DFT results

r²SCAN gives ZnB4S7 in C2 a formation enthalpy of -0.48 eV/atom. Boltzmann equation in the hybrid HSE06 gives ramsdellite titanium(IV) oxide a wave-like tunneling fraction of κL at 300 K from the Boltzmann transport equation with HSE06 of 11.77 %, a ratio of maximum to minimum directional lattice thermal conductivity at 300 K from the Boltzmann transport equation with HSE06 of 2.22, a smallest principal value of the HSE06 BTE lattice thermal conductivity tensor at 300 K of 4.13 W/(m·K), a HSE06-BTE average phonon linewidth normalized by frequency at 300 K of 5.46 % and an average lattice thermal conductivity at 300 K (HSE06) of 5.9 W/(m·K). Measurements on TiO2 (phase not stated) find a thermal conductivity of 8.8 W/(m K). r²SCAN gives Al2Ge2O7 in P2/m a modulus of elasticity in shear of 120 GPa and a Young's modulus of 302 GPa. r²SCAN gives Cd4SeS3 in I-42m (temperature: 300, grain: 50) a κL,c(300 K) from DFT (r2SCAN) + phonon BTE of 8.66 W/(m·K) and a r2SCAN lattice thermal conductivity for 50 nm grains normalized to the bulk value at 300 K of 30 %.